DFT results

- InAu5 (P4/mmm): PET-OMat-S (machine-learned potential) (remark: without LO-TO splitting) highest phonon wavenumber at q = 0 (without LO–TO splitting) 139 1/cm
- NbK2Cl2Br4 (C2/m): MACE-MPA-0 (machine-learned potential) (remark: without LO-TO splitting) highest phonon wavenumber at q = 0 (without LO–TO splitting) 278 1/cm
- Al2Y3Mg (P4/mmm): HSE06 (remark: without LO-TO splitting) highest phonon wavenumber at q = 0 (without LO–TO splitting) 235 1/cm
- CaBaGeS4 (P2_1/m): PET-OMat-S (machine-learned potential) (remark: without LO-TO splitting) highest phonon wavenumber at q = 0 (without LO–TO splitting) 411 1/cm
- NaSr2O2I (R-3m): SevenNet-l3i5 (machine-learned potential) (remark: without LO-TO splitting) highest phonon wavenumber at q = 0 (without LO–TO splitting) 433 1/cm
- Ru3Ni3GeSi5 (P4mm): PBEsol (remark: without LO-TO splitting) highest phonon wavenumber at q = 0 (without LO–TO splitting) 420 1/cm
- Ga2AuPtLa (P4/nmm): PET-MAD-S 1.6 (machine-learned potential) (remark: without LO-TO splitting) highest phonon wavenumber at q = 0 (without LO–TO splitting) 196 1/cm
- Cu2PdSi (I-4m2): PET-OMat-S (machine-learned potential) (remark: without LO-TO splitting) highest phonon wavenumber at q = 0 (without LO–TO splitting) 234 1/cm
- CoPtPdNi5 (P4/mmm): PET-OMat-S (machine-learned potential) (remark: without LO-TO splitting) highest phonon wavenumber at q = 0 (without LO–TO splitting) 266 1/cm
- Fr3HCl2 (P-3m1): HSEsol (remark: without LO-TO splitting) highest phonon wavenumber at q = 0 (without LO–TO splitting) 564 1/cm
- AuIr2Zr (P4/mmm): PBEsol (remark: without LO-TO splitting) highest phonon wavenumber at q = 0 (without LO–TO splitting) 199 1/cm
- Rh3Ag2 (R-3m): SevenNet-l3i5 (machine-learned potential) (remark: without LO-TO splitting) highest phonon wavenumber at q = 0 (without LO–TO splitting) 235 1/cm